{"compound": "an O vacancy with added H near the interface of monoclinic HfO2(001) on amorphous SiO2", "system": "5.9 Å into the monoclinic HfO2 from interface 1", "method": "TASK", "remark": "one site in one model; a metastable level in HSE06; the same calculation in HSE06 missed its lab check", "transition level above valence band of monoclinic HfO2 (+1/0) [eV]": 5.01}